Calculated properties

CsRb2CaH5 (Immm) was studied in r2SCAN+rVV10, where its rigidity modulus equals 11 GPa and its tensile modulus equals 27 GPa.
Within r2SCAN, Mg3HgS4 (P-43m) is found to have a rigidity modulus of 19 GPa and a tensile modulus of 52 GPa.
Zr10Mg9LiN20 (I-4) was studied in r2SCAN, where its rigidity modulus equals 129 GPa and its tensile modulus equals 316 GPa.
Within r2SCAN, NiNd2GeO6 (P21/c) is found to have a rigidity modulus of 82 GPa and a tensile modulus of 212 GPa.
Cd4Mg11Tl2Te16 (Cm) was studied in r2SCAN, where its rigidity modulus equals 13 GPa and its tensile modulus equals 34 GPa.
Within r2SCAN+rVV10, ZnCdMgTeO6 (Pna21) is found to have a rigidity modulus of 49 GPa and a tensile modulus of 132 GPa.
MoMgN2 (R3m) was studied in r2SCAN, where its rigidity modulus equals 199 GPa and its tensile modulus equals 476 GPa.
HgZrScB3 (P-3m1) was studied in r2SCAN, where its rigidity modulus equals 65 GPa and its tensile modulus equals 169 GPa.
Within r2SCAN, CaTh(PO4)2 (Pc) is found to have a rigidity modulus of 57 GPa and a tensile modulus of 145 GPa.
Within r2SCAN, Zn3AsTe2 (Cc) is found to have a rigidity modulus of 16 GPa and a tensile modulus of 44 GPa.
Pt4Ru (R-3m) was studied in r2SCAN, where its rigidity modulus equals 72 GPa and its tensile modulus equals 199 GPa.
Within r2SCAN, pyrochlore yttrium hafnate (Fd-3m) is found to have a rigidity modulus of 103 GPa and a tensile modulus of 260 GPa.
Within r2SCAN, Al2BeSiN4 (I-4) is found to have a rigidity modulus of 152 GPa and a tensile modulus of 372 GPa.
ordered Sb2Te1.5Se1.5 (Cm) was studied in r2SCAN+rVV10, where its rigidity modulus equals 20 GPa and its tensile modulus equals 50 GPa.
Ca2SrO3 (Fddd) was studied in r2SCAN, where its rigidity modulus equals 72 GPa and its tensile modulus equals 175 GPa.
Within r2SCAN, Ti3LiO2 (P63/mmc) is found to have a rigidity modulus of 70 GPa and a tensile modulus of 178 GPa.